{"formula": "AlCoCa2O5", "sg": "No. 1", "xc": "r²SCAN+U", "volume [Å³/atom]": 11.8}